Calculated properties

We ran r2SCAN+rVV10 on the band of the O-H stretch of weakly hydrogen-bonded OH bonded to Si (the lower in wavenumber of 2 such; one mode per cell) at the reacting site before the step O-H* + Si(nPr)Cl3 → O-SiCl3* + C3H8 on α-cristobalite SiO2(101) surface with 4.9 single silanol groups per nm² (supercell cross-section 1.6 nm²) (remark: such values missed their lab check in r2SCAN+rVV10) and found that its harmonic wavenumber is 3697 cm-1 and its harmonic wavenumber with D in place of H is 2693 cm-1.